Calculated properties

1. Sr2YMoO6 [P21/c]: r2SCAN+U single-crystal elastic constant C46 -1.5 GPa
2. TiNb11 [Cmmm, orthorhombic]: DFT (r2SCAN) single-crystal elastic constant C11 205 GPa, single-crystal elastic constant C12 170 GPa, single-crystal elastic constant C13 131 GPa, single-crystal elastic constant C22 202 GPa, single-crystal elastic constant C23 134 GPa, single-crystal elastic constant C33 238 GPa
3. Fe3C-type Pt3Si: DFT (r2SCAN) single-crystal elastic constant C44 63.1 GPa, single-crystal elastic constant C55 42.3 GPa, single-crystal elastic constant C66 55.4 GPa
4. Y2PtSi [Amm2, orthorhombic]: DFT (r2SCAN) single-crystal elastic constant C11 148 GPa, single-crystal elastic constant C12 85.1 GPa, single-crystal elastic constant C13 72.1 GPa, single-crystal elastic constant C22 128 GPa, single-crystal elastic constant C23 69.5 GPa, single-crystal elastic constant C33 154 GPa
5. Fe(SeO4)F [P-1, triclinic]: r2SCAN+U single-crystal elastic constant C11 111 GPa, single-crystal elastic constant C12 19.9 GPa, single-crystal elastic constant C13 36.0 GPa, single-crystal elastic constant C22 86.7 GPa, single-crystal elastic constant C23 26.7 GPa, single-crystal elastic constant C33 123 GPa
6. B2 CoAl [Pm-3m, cubic]: DFT (r2SCAN) single-crystal elastic constant C11 323 GPa, single-crystal elastic constant C12 104 GPa, single-crystal elastic constant C44 159 GPa
7. NiMn2Se3 [P2_1/m, monoclinic]: r2SCAN+rVV10 single-crystal elastic constant C44 27.4 GPa, single-crystal elastic constant C55 25.7 GPa, single-crystal elastic constant C66 18.5 GPa, single-crystal elastic constant C15 -4.1 GPa, single-crystal elastic constant C25 -0.6 GPa, single-crystal elastic constant C35 -0.1 GPa
8. Ba8CuSi16 [Pm]: DFT (r2SCAN) single-crystal elastic constant C46 1.0 GPa
9. Rh2TiS4 [C2/m]: DFT (r2SCAN) single-crystal elastic constant C11 188 GPa, single-crystal elastic constant C12 81.7 GPa, single-crystal elastic constant C13 49.9 GPa, single-crystal elastic constant C22 195 GPa, single-crystal elastic constant C23 61.6 GPa, single-crystal elastic constant C33 182 GPa
10. Sc5Ga2As [Amm2]: DFT (r2SCAN) single-crystal elastic constant C11 135 GPa, single-crystal elastic constant C12 40.6 GPa, single-crystal elastic constant C13 36.0 GPa, single-crystal elastic constant C22 188 GPa, single-crystal elastic constant C23 44.6 GPa, single-crystal elastic constant C33 196 GPa
11. ordered YIn0.75Al0.25 [P4/mmm, tetragonal]: DFT (r2SCAN) single-crystal elastic constant C11 76.7 GPa, single-crystal elastic constant C12 55.7 GPa, single-crystal elastic constant C13 56.9 GPa, single-crystal elastic constant C33 74.3 GPa, single-crystal elastic constant C44 53.3 GPa, single-crystal elastic constant C66 54.0 GPa
12. V2Fe3Al3 [Immm, orthorhombic]: DFT (r2SCAN) single-crystal elastic constant C44 55.6 GPa, single-crystal elastic constant C55 146 GPa, single-crystal elastic constant C66 103 GPa